* first intermediate of oxidative wet etching of GaSb by Br₂, modelled as aqueous oxidation of the Ga-Sb bond of the cluster Ga(OH)₂(H₂O)-SbH₂, 3 further explicit waters, etchant at 1 mol/L, multistep oxidation; at this point: with the bond whole and no new group other than water on the metal after the oxidant has split: ωB97M-V/SMD//B3LYP-D4 WBI(Ga–Sb_leaving) 0.59, intrinsic atomic orbital partial charge on the central gallium atom 1.21 e, leaving Sb atom charge (IAO) 0.83 e